## monoclinic O3 V1 in C2/m, no. 12
HSE06 results
calculated Eg^dir: 2.04 eV

## tetragonal Cu2 I4 Te1 in I4/m, no. 87
r²SCAN+rVV10 results
calculated Eg^dir: 1.32 eV
calculated Eg (with SOC): 1.18 eV

## Cd2SnBr6 in C2/m
HSE06 results
calculated Eg^dir: 3.55 eV
calculated Eg (with SOC): 3.02 eV
calculated smallest direct gap including spin–orbit coupling (SOC): 3.46 eV

## orthorhombic C4AF in Pnma, no. 62
r²SCAN+U results
calculated Eg^dir: 2.59 eV